DFT results

Crystal	Theory	Remark	200 °C forward rate constant, log10(k/s⁻¹)	300 °C forward rate constant, log10(k/s⁻¹)	400 °C forward rate constant, log10(k/s⁻¹)	300 °C reverse rate constant per site at unit coverages, log10(k/s⁻¹)
CH2C(C)C(CHC)CHCHCC(a) → CCHCCHCHCC(a) + CH2CC(a) on the ruthenium (10-11) surface	harmonic transition-state theory on rev-vdW-DF2	this method missed its lab check on barriers	4.9	6.2	7.1	1.4